Computed values

Calculations on aqueous [PH(O)2-OPH(O)2]²⁻ (prior to attack on the bond marked by the dash) with B3LYP-D4/C-PCM (remark: continuum solvation is poor at so high a charge) yield a d(P–O) for the bond to the leaving group of 1.640 Å.